orthorhombic BiCuS₂ (Pnma, orthorhombic), uniaxial strain ∥ [001]: -1.6% by HSE => calculated E_gap 1.27 eV; vs lab value: unstrained BiCuS2 (Pnma): band gap 1.65 eV
tetragonal AsGaInSb (P4/nmm, tetragonal) by HSE => calculated E_gap 0.00 eV